First-principles data

DFT-PBEsol gives RhCu2Al3 (space group P-3m1) (remark: without LO-TO splitting) a highest-frequency Γ mode without LO–TO splitting of 320 1/cm.
DFT (r2SCAN) predicts that HfN3VZr (space group No. 187) has a volume of 11 Å^3/atom.
hybrid DFT (HSE06) predicts that Au2SiY3 (space group No. 123) has a theoretical band gap of 0.0 eV.
r²SCAN+D3(BJ) gives CB4Cl6O (space group R3m) a lowest zone-centre optic mode frequency (negative when imaginary) of 34.09 1/cm.
PBE0+SOC gives CsCuSe (space group No. 63) a θD from elastic constants of 120.8 K.
r²SCAN+SOC gives Cu2Se3Si (space group No. 44) a ΔHf of -0.3 eV atom⁻¹.
hybrid DFT (HSE06) predicts that AlIn2Sc3 (space group No. 123) has a volume of 21 Å^3/atom.
revTPSS gives Al3As4In3N2 (space group No. 156) an electronic density of states near the Fermi level (within about 0.4 eV) of 0.063 states/eV per atom.
DFT-PBEsol predicts that Cl2K5N (space group No. 166) has a single-crystal elastic constant C33 of 17.14 GPa, a single-crystal elastic constant C44 of 10.62 GPa, a Poisson's ratio (Hill) of 0.289, a polycrystalline longitudinal sound velocity of 3.574 km s⁻¹, a polycrystalline transverse sound velocity of 1.946 km s⁻¹ and a θD from elastic constants of 207.9 K.
PBEsol+SOC predicts that Pd2PtCu (space group P4/mmm) (on the lattice of Pd2PtAu) has a theoretical band gap of 0.0 eV.
DFT-PBEsol predicts that BeHgS2 (space group No. 122) has a theoretical minimum direct energy gap of 1.511 eV.
Measurements on LuPO4 (I41/amd) at ambient pressure find a band gap of 8.27 eV (approximate value). DD-RSH-CAM+SOC gives zircon-type lutetium(III) phosphate (4 GPa) a theoretical band gap of 10.4 eV.
B1WC predicts that CaMg3Te4 (space group Pm-3m) has a theoretical band gap of 1.0 eV.
SevenNet-0 (machine-learned potential) predicts that MgNiP (space group No. 187) has a lowest zone-centre optic mode frequency (negative when imaginary) of 169.3 1/cm.
DFT-PBEsol gives MnNi4Pt (space group No. 65) (+1.5% axial strain in the [100] direction) (remark: without LO-TO splitting) a highest-frequency Γ mode without LO–TO splitting of 268 1/cm.
DFT-PBEsol predicts that Fe5Li (space group No. 123) (remark: doubtful) has a net magnetic moment μ of 1.2 μ_B/atom.
DFT (LDA) predicts that 2H-chromium disulfide has a volume of 16 Å^3/atom.
DFT (r2SCAN) gives Al2Cu4HfTi (space group No. 187) a phonon-induced electrical resistivity parallel to the basal plane at 300 K of 29.85 μΩ-cm, a phonon contribution to the c-axis resistivity at 300 K of 25.18 μΩ-cm, an electron-phonon coupling constant λ of 0.274 and an electron MFP at 300 K of 7.394 nm.
vdW-DF2 predicts that Cs2F4InRb (space group No. 10) has a volume of 26 Å^3/atom.
DFT-PBEsol predicts that Cu6PdRh (space group No. 123) has a single-crystal elastic constant C44 of 85.07 GPa and a Poisson's ratio (Hill) of 0.373.
SCAN predicts that BaGe3Mg4 (space group No. 123) has a theoretical band gap of 0.0 eV.
DFT (r2SCAN) predicts that CaO8Zn7 (space group No. 156) (biaxial ε∥ = +1.5%, (10-10) plane) has a static relative permittivity of 9.
DFT (r2SCAN) gives AsRbS2 (space group No. 9) (biaxial ε∥ = +2%, (010) plane) a distance from rubidium to the furthest atom in its first coordination sphere of 3.739 Å and a lattice strain Δd/d0 of the (010) planes of -0.934 %.
rVV10 gives Mo3S7SnTe (space group No. 156) a single-crystal elastic constant C33 of 55.50 GPa, a single-crystal elastic constant C44 of 6.28 GPa and a Poisson's ratio (Hill) of 0.297.